We ran WC on an isolated sheet of SnWO3 and found that its computed bandgap energy is 0.00 eV.